Computed values

## Rb2AgNbS4 (Fddd)
the Bethe-Salpeter equation (on r2SCAN's bands) results
binding energy of the lowest singlet exciton by the Bethe-Salpeter equation: 1.067 eV
height of the lowest singlet exciton above the lowest triplet: 202.4 meV

## V<sub>3</sub>BaNaO<sub>9</sub> (P-6c2), gap: G0W0
the Bethe-Salpeter equation (on r2SCAN's bands) results
binding energy of the lowest singlet exciton by the Bethe-Salpeter equation: 2.310 eV
height of the first bright exciton above the lowest singlet: 858 meV
separation of the lowest singlet from the first that isn't dark: 0.000 meV
total oscillator strength of the first bright exciton: 0.23 per nm³
best-polarised oscillator strength of the first bright exciton: 0.3 per nm³
height of the lowest singlet exciton above the lowest triplet: 398.1 meV

## TaBiO<sub>4</sub> (C2/c)
the Bethe-Salpeter equation (on r2SCAN's bands) results
binding energy of the lowest singlet exciton by the Bethe-Salpeter equation: 0.439 eV
height of the lowest singlet exciton above the lowest triplet: 35.5 meV

## HBO<sub>2</sub> (Cc), gap: G0W0
the Bethe-Salpeter equation (on r2SCAN's bands) results
binding energy of the lowest singlet exciton by the Bethe-Salpeter equation: 0.991 eV
height of the first bright exciton above the lowest singlet: 0.000 meV
separation of the lowest singlet from the first that isn't dark: 0.000 meV
total oscillator strength of the first bright exciton: 1.68 per nm³
best-polarised oscillator strength of the first bright exciton: 5.0 per nm³
height of the lowest singlet exciton above the lowest triplet: 188.7 meV

## ZrGe<sub>2</sub>O<sub>6</sub> (P-31m)
the Bethe-Salpeter equation (on r2SCAN's bands) results
binding energy of the lowest singlet exciton by the Bethe-Salpeter equation: 0.785 eV
height of the first bright exciton above the lowest singlet: 53 meV
total oscillator strength of the first bright exciton: 0.27 per nm³
height of the lowest singlet exciton above the lowest triplet: 16.5 meV

## CuRbO (Cmcm)
the Bethe-Salpeter equation (on r2SCAN's bands) results
binding energy of the lowest singlet exciton by the Bethe-Salpeter equation: 0.723 eV
height of the first bright exciton above the lowest singlet: 252 meV
total oscillator strength of the first bright exciton: 1.60 per nm³
best-polarised oscillator strength of the first bright exciton: 4.8 per nm³
height of the lowest singlet exciton above the lowest triplet: 114.1 meV

## Li2HfS3 (R-3), gap: G0W0
the Bethe-Salpeter equation (on r2SCAN's bands) results
binding energy of the lowest singlet exciton by the Bethe-Salpeter equation: 0.283 eV
separation of the lowest singlet from the first that isn't dark: 50 meV

## Al<sub>2</sub>MgO<sub>4</sub> spinel (Fd-3m), gap: G0W0
the Bethe-Salpeter equation (on r2SCAN's bands) results
binding energy of the lowest singlet exciton by the Bethe-Salpeter equation: 0.596 eV
height of the first bright exciton above the lowest singlet: 0.000 meV
separation of the lowest singlet from the first that isn't dark: 0.000 meV
total oscillator strength of the first bright exciton: 7.10 per nm³
best-polarised oscillator strength of the first bright exciton: 7.1 per nm³

## CdIrKH<sub>6</sub> (F-43m)
the Bethe-Salpeter equation (on r2SCAN's bands) results
binding energy of the lowest singlet exciton by the Bethe-Salpeter equation: 0.767 eV
height of the first bright exciton above the lowest singlet: 83 meV
total oscillator strength of the first bright exciton: 1.68 per nm³
height of the lowest singlet exciton above the lowest triplet: 45.5 meV

## Ta<sub>2</sub>CdMg<sub>3</sub>O<sub>9</sub> (P3c1), gap: G0W0
the Bethe-Salpeter equation (on r2SCAN's bands) results
binding energy of the lowest singlet exciton by the Bethe-Salpeter equation: 0.548 eV
height of the first bright exciton above the lowest singlet: 0.000 meV
separation of the lowest singlet from the first that isn't dark: 0.000 meV
total oscillator strength of the first bright exciton: 0.67 per nm³
best-polarised oscillator strength of the first bright exciton: 1.0 per nm³
height of the lowest singlet exciton above the lowest triplet: 142.9 meV

## (NH4)2PdCl4 (P422)
the Bethe-Salpeter equation (on r2SCAN's bands) results
binding energy of the lowest singlet exciton by the Bethe-Salpeter equation: 2.531 eV
height of the first bright exciton above the lowest singlet: 2105 meV
total oscillator strength of the first bright exciton: 0.39 per nm³
best-polarised oscillator strength of the first bright exciton: 0.6 per nm³
splitting between the lowest singlet and triplet excitons: 598.2 meV

## MgK<sub>2</sub>H<sub>4</sub> (I4/mmm)
the Bethe-Salpeter equation (on r2SCAN's bands) results
binding energy of the lowest singlet exciton by the Bethe-Salpeter equation: 0.848 eV
height of the lowest singlet exciton above the lowest triplet: 366.6 meV